DFT results

1. Zr4CN (I41md), (310) surface: r²SCAN meta-GGA (r2SCAN) adsorption energy for *O -3.851 eV